First-principles data

crystal; space group; functional; electron mean free path λ at room temperature (r2SCAN) [nm]
ScIn2; Cmmm; phonons alone in r2SCAN, at 300 K; 10.2
CaLa3Ir8; R3m; phonons alone in r2SCAN, at 300 K; 1.8